Calculated properties

PBE0-D3(BJ)//ωB97X-D3(BJ) run on gas-phase dissociative ionization e⁻ + GeCl2(thf) → GeCl2 + THF⁺ + 2 e⁻, thf: tetrahydrofuran (remark: not checked against measurements) finished: thermochemical onset at 0 K = 9.84 eV